When Sb2STe2 in Cm (at 1.5 GPa) is calculated with r2SCAN+D3(BJ), the computed band gap E_g is 0.46 eV.